Simulation summary

Compound & System & Method & Remark & GaS VBM vs. vacuum below the polar layer [eV] & Conduction band offset of GaS relative to the polar layer [eV] & Lowest conduction-band energy of GaS referred to the vacuum on the polar-layer side of the heterostructure [eV] \\
\hline
two-layer heterojunction with GaS above and polar α-In$_2$Se$_3$ below & 2×2 on √3×√3 cells, rotated by 30°, the polar layer strained to fit, the polar layer's dipole away from GaS, which lies on its sixfold side & r2SCAN+rVV10 & not checked against measurements & -5.171 & 1.930 & -2.457 \\